ZnNiIrTa (I-4m2, tetragonal), (100) surface, 5.8 Å film / PBEsol / surface energy: 2.65 J/m2
RuSc2LiO6 (P21/c, monoclinic), neutral Li_Ru, 40-atom cell, from the pure elements / r²SCAN+D3(BJ) (remark: not the ground state) / formation energy: 4.12 eV